{"compound": "V3Ta on amorphous ZrO2", "method": "r2SCAN", "remark": "a learned potential made the glass", "work function of the parted electrode [eV]": 3.969, "unrelaxed work of separation [J/m²]": 3.800}
{"compound": "crystalline NbTi–ZrO₂ interface", "method": "r2SCAN", "remark": "a learned potential made the glass", "work function of the parted electrode [eV]": 4.185, "unrelaxed work of separation [J/m²]": 4.185}
{"compound": "crystalline Zr₃MoN₄–ZrO₂ interface, with 7 interfacial O atoms per nm²", "method": "r2SCAN", "remark": "a learned potential made the glass", "work function of the parted electrode [eV]": 5.345}
{"compound": "Sr₃Co–Al₂O₃ interface", "method": "r2SCAN", "remark": "a learned potential made the glass", "work function of the parted electrode [eV]": 2.555}
{"compound": "Al₃W–ZrO₂ interface", "method": "r2SCAN", "remark": "a learned potential made the glass", "work function of the parted electrode [eV]": 4.164, "unrelaxed work of separation [J/m²]": 1.975}
{"compound": "CuTa–HfO₂ interface", "method": "r2SCAN", "remark": "a learned potential made the glass", "work function of the parted electrode [eV]": 4.049, "unrelaxed work of separation [J/m²]": 2.106}
{"compound": "Mg3Al on amorphous Al2O3", "method": "r2SCAN", "remark": "a learned potential made the glass", "work function of the parted electrode [eV]": 3.500}
{"compound": "crystalline AlMo–Al₂O₃ interface", "method": "r2SCAN", "remark": "a learned potential made the glass", "work function of the parted electrode [eV]": 4.447, "unrelaxed work of separation [J/m²]": 1.909}